DFT results

Calculations on the Al-Mn pair (Al on Cu's site and Mn on Cu's site) in Cu (Fm-3m) (108-site supercell, 3.56 Å apart, on lattice sites 3.57 Å apart, sharing 4 host neighbours) with r2SCAN yield a change in the relaxation volume on pairing of -0.1 Å³, a largest displacement of a host atom of 0.04 Å, a Bader charge of Al of 1.76 e, a shortest Al-Cu distance of 2.54 Å, a displacement of Al off the lattice site of 0.01 Å and a Bader charge of Mn of 0.73 e.